DFT results

| Crystal | Space group | Functional | Average of the 10 shortest interatomic distances from the Ca site [Å] |
|---|---|---|---|
| Ca2Ag2Bi2Se3S3 | Pm | r2SCAN | 3.325 |